DFT (r2SCAN) run on B-substituted wurtzite AlN (16.7% cation-site substitution), (0001) film, 0% biaxial strain, one Al40B8N48 SQS, lowest-barrier unconstrained switching path found, 48 f.u. (remark: not checked against measurements) finished: switching barrier = 77.9 meV per formula unit
r2SCAN+rVV10 run on polar orthorhombic (Pca21) HfO2 with Ca on 3.12% of the cation sites and compensating vacancies on 1.56% of the O sites, (111) film at -3% biaxial strain, one quasi-random Hf31CaO63 cell, lowest unconstrained path found for polarization reversal in 32 formula units (remark: not checked against measurements; the path passes a structure below both polar states) finished: switching barrier = 22.8 meV per formula unit
r2SCAN+rVV10 run on Ga-substituted wurtzite Al0.67Sc0.33N (16.7% cation-site substitution), no applied stress, one quasirandom Al24Sc16Ga8N48 supercell, lowest-energy route found for polarity inversion of 48 f.u., path unconstrained (remark: not checked against measurements) finished: switching barrier = 70.2 meV per formula unit
DFT (PBEsol) run on substoichiometric polar Pca2_1 HfO2 with uncompensated oxygen vacancies occupying 3.12% of the O sublattice, (111) film at -2% biaxial strain, Hf32O62 cell, uniform polarization reversal with the polar and spacer layers swapping roles (remark: not checked against measurements) finished: switching barrier = 64.9 meV per formula unit, energy of the reversed state relative to the start, with the dopants left in place = 11.0 meV per formula unit, spontaneous polarization (half the charge switched along c) = 59.3 μC/cm²
HSE06 on r2SCAN+rVV10 geometries run on wurtzite AlN with Sc on 29.2% of the cation sites, stress-free, one quasi-random Al34Sc14N48 cell, lowest unconstrained path found for polarization reversal in 48 formula units (remark: not checked against measurements) finished: switching barrier = 66.5 meV per formula unit
DFT (r2SCAN) run on substoichiometric polar Pca2_1 Hf0.25Zr0.75O2 with uncompensated oxygen vacancies occupying 1.56% of the O sublattice, zero pressure, single Zr24Hf8O63 SQS realization, uniform (no nucleation or domain walls) switching via Pbcm with through-plane O displacement past the cations (remark: not checked against measurements) finished: switching barrier = 143.9 meV per formula unit, energy of the reversed state relative to the start, with the dopants left in place = 0.6 meV per formula unit, spontaneous polarization (half the charge switched along c) = 67.5 μC/cm²
HSE06 on r2SCAN+rVV10 geometries run on polar o-HfO2 co-doped with cation-site La (12.5%) and anion-site F (6.25%), no applied stress, one quasirandom Hf28La4O60F4 supercell, lowest-energy route found for polarity inversion of 32 f.u., path unconstrained (remark: not checked against measurements) finished: switching barrier = 46.8 meV per formula unit
HSE06 on r2SCAN+rVV10 geometries run on polar orthorhombic HfO2 with Ti substituting for 6.25% of the cations, (111) film, -1% biaxial strain, Hf30Ti2O64 SQS cell, homogeneous polarization switching via Pbcm with O crossing the cation planes (remark: not checked against measurements) finished: switching barrier = 169.9 meV per formula unit
r2SCAN+rVV10 run on La-substituted wurtzite AlN (16.7% cation-site substitution), (0001) film, +2% biaxial strain, one Al40La8N48 SQS, lowest-barrier unconstrained switching path found, 48 f.u. (remark: not checked against measurements) finished: switching barrier = 34.8 meV per formula unit
DFT (PBEsol) run on Gd-substituted wurtzite GaN (16.7% cation-site substitution), (0001) film, 0% biaxial strain, one Ga40Gd8N48 SQS, lowest-barrier unconstrained switching path found, 48 f.u. (remark: not checked against measurements) finished: switching barrier = 88.1 meV per formula unit
DFT (LDA) run on Fe-doped polar orthorhombic HfO2 (Pca2₁) with Fe on 6.25% of cation sites and charge-compensating vacancies on 1.56% of O sites, no applied stress, one quasirandom Hf30Fe2O63 supercell, lowest-energy route found for polarity inversion of 32 f.u., path unconstrained (remark: not checked against measurements) finished: switching barrier = 41.1 meV per formula unit
DFT (LDA) run on polar o-Hf0.5Zr0.5O2 co-doped with cation-site Al (12.5%) and anion-site F (6.25%), no applied stress, one quasirandom Hf14Zr14Al4O60F4 supercell, lowest-energy route found for polarity inversion of 32 f.u., path unconstrained (remark: not checked against measurements; a more distorted form of the stress-free polar phase is lower) finished: switching barrier = 37.5 meV per formula unit
r2SCAN+rVV10 run on cation-codoped polar orthorhombic HfO2 containing In (6.25% of cation sites) and Nb (6.25% of cation sites), no applied stress, one quasirandom Hf28In2Nb2O64 supercell, lowest-energy route found for polarity inversion of 32 f.u., path unconstrained (remark: not checked against measurements) finished: switching barrier = 51.8 meV per formula unit
r2SCAN+rVV10 run on Sc-doped polar orthorhombic ZrO2 (Pca2₁) with Sc on 6.25% of cation sites and charge-compensating vacancies on 1.56% of O sites, (111)-oriented film at +3% epitaxial strain, biaxial, one Zr30Sc2O63 special quasirandom structure, uniform switching through the t-phase (remark: not checked against measurements; the polar phase is strongly distorted; probably an upper bound; the tetragonal structure is distorted) finished: switching barrier = 17.3 meV per formula unit
HSE06 on r2SCAN+rVV10 geometries run on polar orthorhombic (Pca21) ZrO2 with Ga on 6.25% of the cation sites and F on 3.12% of the anion sites, stress-free, one quasi-random Zr30Ga2O62F2 cell, uniform polarization reversal with the polar and spacer layers swapping roles (remark: not checked against measurements) finished: switching barrier = 43.9 meV per formula unit
DFT (r2SCAN) run on Sc-substituted wurtzite AlN (41.7% cation-site substitution), uniform switching path through layered-hexagonal, (0001) film, ε_biax = +2%, one quasirandom Al28Sc20N48 cell (remark: not checked against measurements) finished: switching barrier = 81.7 meV per formula unit, energy of the reversed state relative to the start, with the dopants left in place = -2.0 meV per formula unit
DFT (PBEsol) run on wurtzite AlN doped with 33.3% Sc on the cation sites, with the dopants aligned in continuous columns along the c axis, stress-free Al32Sc16N48 supercell, coherent polarization reversal via the layered hexagonal structure (remark: not checked against measurements) finished: switching barrier = 72.2 meV per formula unit, energy of the reversed state relative to the start, with the dopants left in place = 0.0 meV per formula unit
DFT (r2SCAN) run on Bi-doped polar orthorhombic HfO2 (Pca2₁) with Bi on 12.5% of cation sites and charge-compensating vacancies on 3.12% of O sites, zero pressure, single Hf28Bi4O62 SQS realization, uniform (no nucleation or domain walls) switching through the tetragonal phase (remark: not checked against measurements) finished: switching barrier = 72.3 meV per formula unit, energy of the reversed state relative to the start, with the dopants left in place = 35.1 meV per formula unit, spontaneous polarization (half the charge switched along c) = 38.6 μC/cm²
r2SCAN+rVV10 run on Pca21-phase ZrO2 with scandium on 6.25% of its cation sites, 1.56% of its O sites vacant to compensate and a further 1.56% vacant without compensation, zero pressure, single Zr30Sc2O62 SQS realization, uniform (no nucleation or domain walls) switching via Pbcm with through-plane O displacement past the cations (remark: not checked against measurements) finished: switching barrier = 130.1 meV per formula unit, energy of the reversed state relative to the start, with the dopants left in place = 10.7 meV per formula unit, spontaneous polarization (half the charge switched along c) = 66.3 μC/cm²
DFT (PBEsol) run on Lu-substituted wurtzite GaN (8.33% cation-site substitution), uniform switching path through layered-hexagonal, (0001) film, ε_biax = -2%, one quasirandom Ga44Lu4N48 cell (remark: not checked against measurements) finished: switching barrier = 579.8 meV per formula unit, energy of the reversed state relative to the start, with the dopants left in place = 0.0 meV per formula unit, spontaneous polarization (half the charge switched along c) = 137.1 μC/cm²
HSE06 on r2SCAN+rVV10 geometries run on polar o-HfO2 co-doped with cation-site Nb (3.12%) and anion-site N (1.56%), no applied stress, one quasirandom Hf31NbO63N supercell, lowest-energy route found for polarity inversion of 32 f.u., path unconstrained (remark: not checked against measurements) finished: switching barrier = 70.5 meV per formula unit
DFT (LDA) run on Ge-doped polar orthorhombic (Pca2_1) ZrO2 with Ge on 3.12% of the cation sites and uncompensated vacancies on 1.56% of the O sites, stress-free, one SQS (Zr31GeO63), homogeneous switching, polar layers become spacers and spacers become polar (remark: not checked against measurements) finished: switching barrier = 41.1 meV per formula unit, energy of the reversed state relative to the start, with the dopants left in place = 19.6 meV per formula unit, spontaneous polarization (half the charge switched along c) = 51.8 μC/cm²
HSE06 on r2SCAN+rVV10 geometries run on Ca-doped polar orthorhombic ZrO2 (Pca2₁) with Ca on 3.12% of cation sites and charge-compensating vacancies on 1.56% of O sites, (001) epitaxial film, biaxial strain of +2%, alloy modelled by one Zr31CaO63 SQS, spatially uniform switching where the spacer layers turn polar and the polar layers turn into spacers (remark: not checked against measurements; the path passes a structure below both polar states; may be too low, as this method's own top may lie elsewhere) finished: switching barrier = 7.9 meV per formula unit
DFT (PBEsol) run on polar orthorhombic (Pca21) HfO2 with Al on 6.25% of the cation sites and compensating vacancies on 1.56% of the O sites, with the dopants filling adjacent cation planes in turn, normal to the polar phase's b axis, stress-free, Hf30Al2O63 cell, lowest unconstrained path found for polarization reversal in 32 formula units (remark: not checked against measurements) finished: switching barrier = 22.7 meV per formula unit
DFT (r2SCAN) run on GaN (wurtzite), Sc content 16.7% of all cation sites, Sc in alternate (0001) layers only, no applied stress, Ga40Sc8N48 supercell, polarity inversion in 48 f.u. via the lowest-energy unconstrained route found (remark: not checked against measurements) finished: switching barrier = 96.7 meV per formula unit
DFT (PBEsol) run on Pca2_1 Hf0.5Zr0.5O2:(Y,Ge) with 6.25% Y and 3.12% Ge on the cation sublattice and 1.56% charge-compensating V_O on the O sublattice, zero pressure, single Zr15Hf14Y2GeO63 SQS realization, uniform (no nucleation or domain walls) switching via Pbcm with through-plane O displacement past the cations (remark: not checked against measurements) finished: switching barrier = 140.5 meV per formula unit, energy of the reversed state relative to the start, with the dopants left in place = 7.3 meV per formula unit, spontaneous polarization (half the charge switched along c) = 69.0 μC/cm²
DFT (PBEsol) run on wurtzite Ga0.75Sc0.25N with Y on 16.7% of the cation sites, stress-free, one quasi-random Ga28Sc12Y8N48 cell, lowest unconstrained path found for polarization reversal in 48 formula units (remark: not checked against measurements) finished: switching barrier = 55.7 meV per formula unit
DFT (LDA) run on Y-doped polar orthorhombic ZrO2 (Pca2₁) with Y on 6.25% of cation sites and charge-compensating vacancies on 1.56% of O sites, (001) epitaxial film, biaxial strain of +1%, alloy modelled by one Zr30Y2O63 SQS, spatially uniform switching where the spacer layers turn polar and the polar layers turn into spacers (remark: not checked against measurements) finished: switching barrier = 29.3 meV per formula unit, energy of the reversed state relative to the start, with the dopants left in place = 14.6 meV per formula unit, spontaneous polarization (half the charge switched along c) = 47.7 μC/cm²
r2SCAN+rVV10 run on Sr-doped polar orthorhombic HfO2 (Pca2₁) with Sr on 3.12% of cation sites and charge-compensating vacancies on 1.56% of O sites, (111) film, -3% biaxial strain, one Hf31SrO63 SQS, lowest-barrier unconstrained switching path found, 32 f.u. (remark: not checked against measurements; the path passes a structure below both polar states) finished: switching barrier = 22.3 meV per formula unit
HSE06 on r2SCAN+rVV10 geometries run on polar orthorhombic (Pca21) Hf0.5Zr0.5O2 with Yb on 12.5% of the cation sites and compensating vacancies on 3.12% of the O sites, stress-free, one quasi-random Hf14Zr14Yb4O62 cell, lowest unconstrained path found for polarization reversal in 32 formula units (remark: not checked against measurements) finished: switching barrier = 35.8 meV per formula unit
r2SCAN+rVV10 run on polar orthorhombic HfO2 (space group Pca2_1) with compensating V_O on 1.56% of O sites and Y on 6.25% of cation sites, the dopants filling adjacent cation planes normal to the b axis in turn, Hf30Y2O63 cell relaxed to zero stress, spatially uniform P reversal passing through the tetragonal configuration (remark: not checked against measurements) finished: switching barrier = 63.5 meV per formula unit, energy of the reversed state relative to the start, with the dopants left in place = 8.1 meV per formula unit
HSE06 on r2SCAN+rVV10 geometries run on polar orthorhombic ZrO2 with Sn substituting for 18.8% of the cations, zero pressure, single Zr26Sn6O64 SQS realization, uniform (no nucleation or domain walls) switching via Pbcm with through-plane O displacement past the cations (remark: not checked against measurements) finished: switching barrier = 170.6 meV per formula unit